Simulation summary

r²SCAN+rVV10 run on (1 1 0) tetragonal Mg4In2N surface in I41/amd, t_film = 7.7 Å finished: work function = 3.71 eV
r²SCAN run on (11-20) rhombohedral VTa2NbC4 surface in R-3m, t_film = 7.7 Å finished: work function = 3.88 eV
TM run on (1 0 0) tetragonal CaRu2C2 surface in I4/mmm, t_film = 7.5 Å finished: work function = 4.40 eV
r²SCAN+rVV10 run on monoclinic PdV2Te6 in C2/m, two-dimensional (2D) nanosheet, 1L finished: work function = 5.06 eV
rev-vdW-DF2 run on Hf3TiP4 in P3m1, (11-20) surface, 3.6 Å film finished: work function = 5.02 eV
N12 run on (11-20) trigonal Sc3HfC2Sb2 surface in P3m1, t_film = 8.4 Å finished: work function = 3.31 eV
r²SCAN run on HfVS2TeSe, two-dimensional (2D) nanosheet finished: work function = 5.61 eV
r²SCAN+D3(BJ) run on HfNbSn2S8 in Pm, sheet, 1 layer finished: work function = 5.76 eV
HSE run on (11-20) rhombohedral TiIr2RhAl4 surface in R-3m, t_film = 6.4 Å (remark: not the ground state) finished: work function = 4.80 eV
HSE run on CaLa2Pd in Pnma, (100) surface, 11.1 Å film finished: work function = 2.69 eV
HSE run on (10-10) hexagonal Y3Cu2In3 surface in P-62m, t_film = 19.4 Å finished: work function = 3.43 eV
r²SCAN run on (1 0 0) tetragonal Hf2WSi2 surface in P4/mbm, t_film = 16.5 Å finished: work function = 4.13 eV
GGA-PBEsol run on (0001) rhombohedral Ti2Pt3Zn2 surface in R-3m, t_film = 6.6 Å finished: work function = 4.53 eV
r²SCAN run on (1 0 0) tetragonal Rh2PdSn surface in I4/mmm, t_film = 6.1 Å finished: work function = 4.76 eV
HSE run on Sc2Pd4ZnIn in R-3m, (10-10) surface, 3.9 Å film finished: work function = 3.65 eV
HSE12s run on Ni5Ga4Al in P4/mmm, (110) surface, 8.2 Å film finished: work function = 4.84 eV
GGA-PBEsol run on (1 0 1) tetragonal Li2CuSn2 surface in I41/amd, t_film = 8.6 Å finished: work function = 3.72 eV
HISS run on (1 1 0) orthorhombic Ca2AgN surface in Cmcm, t_film = 10.4 Å finished: work function = 2.53 eV
GGA-PBEsol run on (0 0 1) monoclinic In5As3Sb2 surface in C2/m, t_film = 13.1 Å finished: work function = 4.39 eV
HSE run on (0 1 0) orthorhombic CaCuIn2 surface in Cmcm, t_film = 5.3 Å (remark: doubtful) finished: work function = 3.18 eV
GGA-PBEsol run on (1 1 0) tetragonal CoNi4 surface in I4/m, t_film = 3.9 Å finished: work function = 4.59 eV
GGA-PBEsol run on (0 0 1) monoclinic CoTi2Se4 surface in C2/m, t_film = 10.7 Å finished: work function = 4.84 eV
SCAN+rVV10 run on (0 0 1) tetragonal Pt8Ge surface in I4/mmm, t_film = 5.9 Å finished: work function = 5.83 eV
GGA-PBEsol run on YZr2Ga, slab model of the (110) surface, ~8 Å thick, indexed on the ordered crystal's axes finished: work function = 3.22 eV